Simulation summary

## AlRbGe2O6 (space group P1, #1)
HSE06 results
calculated smallest valence-to-conduction band separation at the same k-point: 5.34 eV